DFT results

TaMnRuSi (F-43m) by DFT-r2SCAN → L* value 79, a* -1, CIELAB yellow-blue coordinate b* 0.00, CIE 1976 a,b chroma 1
FePd5Zn4 (P4/mmm, No. 123) by DFT-r2SCAN → Fe 3d contribution to N(EF) in states per eV per Fe atom 1.01, Pd 4d contribution to N(EF) in states per eV per Pd atom 0.14, Zn 3d contribution to N(EF) in states per eV per Zn atom 0.006
ZrS3 (P21/m, No. 11) by r²SCAN+rVV10 → electron effective mass me* along the b direction 0.38 m0, electron effective mass along a direction 4° from [100] 1.2 m0, electron effective mass at 4° from c* 6.6 m0
CeOS (P4/nmm, No. 129) by DFT-r2SCAN → nearest-neighbour bond length d(Ce–O) 2.33 Å, nearest-neighbour bond length d(Ce–S) 2.94 Å
ordered Cs0.5Rb0.5TlCl4 (I-4, No. 82) by r²SCAN with spin–orbit coupling → Eg (r2SCAN+SOC) 2.94 eV
CuAuF5 (P-1, No. 2) by r²SCAN shifted to the HSE06 gap → zero-frequency electronic refractive index 1.81, high-frequency dielectric constant ε∞ 3.26, refractive index n (λ = 589 nm) 1.88, double refraction at long wavelengths 0.323, birefringence Δn at 589 nm 0.390, Abbe's number 13
LuMnF6 (I4/mmm) by r²SCAN+U shifted to the HSE06 gap → zero-frequency electronic refractive index 1.45, high-frequency dielectric constant ε∞ 2.11, refractive index n (λ = 589 nm) 1.47, double refraction at long wavelengths 0.064, birefringence Δn at 589 nm 0.076, Abbe's number 36
Tl2OsCl2F4 (C2/m, No. 12) by DFT-r2SCAN → nearest-neighbour bond length d(Os–F) 1.91 Å, nearest-neighbour bond length d(Os–Cl) 2.35 Å, nearest-neighbour bond length d(Tl–F) 2.75 Å
Sr3Zn4 (Immm, No. 71) by DFT-r2SCAN → closest Zn–Zn contact distance 2.53 Å, nearest-neighbour bond length d(Sr–Zn) 3.25 Å
Ba8IrAg2Au (P2/m, No. 10) by DFT-r2SCAN → mean Bader atomic volume of barium 45.1 Å³, mean Bader atomic volume of iridium 50.2 Å³, mean Bader atomic volume of silver 56.7 Å³, mean Bader atomic volume of gold 55.8 Å³
EuRh3C (Pm-3m, No. 221) by DFT-r2SCAN → net spin moment 0.0 μB/atom
BeP2 (C2/c, No. 15) by DFT-r2SCAN → mean Bader atomic volume of beryllium 2.2 Å³, mean Bader atomic volume of phosphorus 22.6 Å³
SrCo2(HAsO4)(AsO4)(OH)·H2O (P21/c, No. 14) by r²SCAN+U → electric field gradient Vzz at Sr -3.02 ×10²¹ V/m², asymmetry parameter of the electric field gradient at Sr 0.82, Sr quadrupolar coupling magnitude 22.3 MHz, Sr NQR frequency ν_NQR (highest line) 3.50 MHz
PdIrTe3 (Cmc21, No. 36) by DFT-r2SCAN → average imaginary part of the interband relative permittivity (800–2500 nm) 30
K2Zr6O13 (C2/m, No. 12) by DFT-r2SCAN → K 3p orbital occupancy per atom 6.0, centre of gravity of the occupied K 3p states with respect to the top of the valence band -11.37 eV, Zr 4d orbital occupancy per atom 1.8, centre of gravity of the occupied Zr 4d states with respect to the top of the valence band -2.57 eV, O 2p orbital occupancy per atom 4.9, centre of gravity of the occupied O 2p states with respect to the top of the valence band -1.65 eV
LaHf2F11 (Ibam) by r²SCAN shifted to the HSE06 gap → lowest photon energy with direct absorption coefficient α_dir ≥ 1 μm⁻¹ 9.22 eV, calculated onset energy in excess of the band gap Eg 0.21 eV, lowest photon energy with direct absorption coefficient α_dir ≥ 10 μm⁻¹ 9.46 eV, α_dir(589 nm) 0.00 per μm, ideal solar conversion efficiency of a 0.5 micron thick PV cell without phonon-assisted absorption 0.0 %